Calculated properties

We ran r²SCAN+rVV10 on a free-standing (001) slab of polar orthorhombic (Pca21) ZrO2 with 6 cation layers (polar axis c, 1×2 cell, with 2 × (OH⁻ added on the positive face and H⁺ added on the negative face), doped with 1 Hf for Zr per 53 Å² cell, dopants in the middle layers) (remark: not checked against measurements) and found that its mean effective coordination number of Hf is 6.6, its mean bond length of Hf is 2.121 Å, its mean Bader charge of Hf is 2.65 e and its mean change in the bond vectors far from the dopants is 0.00 Å.